{"compound": "ThFe2Si2", "space_group": "#139", "system": "uniaxially strained by -2.4% along [100]", "method": "GGA-PBEsol", "remark": "without LO-TO splitting", "highest zone-center phonon [cm-1]": 437}
{"compound": "ZrCuSi", "space_group": "#194", "method": "HSE06 hybrid DFT", "lowest optical phonon at the zone centre (negative if imaginary) [cm⁻¹]": 104.9}
{"compound": "UPtSb", "space_group": "#194", "method": "r2SCAN meta-GGA", "remark": "doubtful: this method may have relaxed the cell to another structure than the given one", "volume [Å³/atom]": 20.9}
{"compound": "In2SnGeO7", "space_group": "#8", "method": "GGA-PBEsol", "electron effective mass [m_e]": 0.22}
{"compound": "beta-cristobalite silicon(IV) oxide", "space_group": "#227", "system": "uniaxially strained by +4.5% along [111]", "experimental value": "unstrained SiO2 (phase not stated): band gap 9.0 eV (indirect)", "method": "GGA-PBEsol", "calculated band gap [eV]": 5.09}
{"compound": "LiVPtCd", "space_group": "#216", "method": "PET-OMat-S+D3(BJ) (machine-learned potential)", "formation energy [eV/atom]": -0.21}
{"compound": "MnO4", "space_group": "P2/m", "system": "spins alternating (010) planes", "method": "HSE06+D3(BJ)", "magnetic moment [μB/atom]": 0.20}
{"compound": "RhCuF6", "space_group": "#8", "method": "DFT-LDA", "remark": "doubtful: it includes the strain energy of another functional's geometry", "energy relative to the C2/m order with 100% unlike pairs [meV/atom]": 22.58}